Simulation summary

crystal; space group; functional; remark; heat of formation [eV per atom]; experimental value
Sc2Se3 (scandium(III) selenide); #15; GAM; doubtful: it includes the strain energy of another functional's geometry; -1.18; -
LiCuHgSiS4; #82; r2SCAN+SOC; -; -0.77; -
In3Ga4PAs6; #8; DFT (PBEsol); -; -0.26; -
Cu2GaAlO4; Pmma; BLYP+D3; -; -1.85; -
Pb2As2STe4; #160; DFT (r2SCAN); doubtful: it includes the strain energy of another functional's geometry; -0.18; -
Y3BiS4Se2; #6; PET-OMAD-S+D3(BJ) (machine-learned potential); -; -1.65; -
A15 V3Ge; -; DFT (r2SCAN); -; -0.38; formation enthalpy = -141.2 kJ/mol (cubic, 298 K)
Ga2Al4N3As3; #8; DFT (r2SCAN); doubtful: it includes the strain energy of another functional's geometry; -0.61; -
CaIrGaZn; #160; PET-OMAD-S (machine-learned potential); -; -0.38; -
Al2CO (aluminum monoxycarbide); #122; WC; doubtful: it includes the strain energy of another functional's geometry; -1.28; -
Ni2PtCo; #123; hybrid DFT (HSE06); doubtful: the cell isn't fully relaxed; -0.35; -
HfVSi2O7; #5; DFT (r2SCAN); -; -3.07; -
Sr2Ru4GaGeAs2; #38; DFT (PBEsol); doubtful: it relaxed to a cell whose proportions differ from the given one's by over 8%; -0.55; -
Cu2MgSnS2Se2; #5; SevenNet-l3i5 (machine-learned potential); -; -0.56; -
PtAg3; #12; DFT (r2SCAN); -; -0.03; -
NaSeO4; #2; PBEsol+D3; doubtful: it includes the strain energy of another functional's geometry; -0.99; -
CuIn2SnBi; P3m1; DFT (PBEsol); -; 0.08; -
Hg2ZnSeTe2; #44; r2SCAN+D3(BJ)+SOC; -; -0.34; -
ZrAl2Si; #139; DFT (r2SCAN); -; -0.48; -
Rh2B3; P63/mmc; hybrid DFT (HSE06); -; -0.22; -
Sc5TiIn2N2; #139; PET-OMat-S (machine-learned potential); -; -1.09; -
RbNaAg2Se2Te4; #5; hybrid DFT (HSE06); -; -0.37; -
BaSr3Mg2P4; Cm; PET-OMAD-S (machine-learned potential); -; -1.03; -
Ni3B; R-3c; hybrid DFT (HSE06); -; -0.02; Ni3B (orthorhombic, Pnma): formation enthalpy = -88.9 kJ/mol, or -0.23 eV/atom (298 K)
CaGa2TiO6; R3; MS-PBEl; -; -2.37; -
Sc4NO3; #221; TPSS; -; -2.82; -
MgHg2Zn2Te5; #44; r2SCAN+D3(BJ); doubtful: it includes the strain energy of another functional's geometry; -0.47; -
SrGe3Si; I4mm; hybrid DFT (HSE06); -; -0.11; -
YHf2; #166; optB86b-vdW; -; 0.12; -
AlSiCN; #156; DFT (r2SCAN); -; -0.96; -
Sc2In2BN5; #160; DFT (PBEsol); -; -0.38; -
WMoSi4; #129; PET-OMat-S (machine-learned potential); -; -0.41; -